1. Sb at an Cu site in a-Cu$_{50}$Zr$_{50}$, averaged over sites: PBEsol on r²SCAN geometries (remark: not checked against measurements; a learned potential made the glass; only 2 sites gave a value; sites were chosen for an easy hop of the host's atom) E$_{bind}$ to an adjacent Cu vacancy (> 0 for attraction) 0.41 eV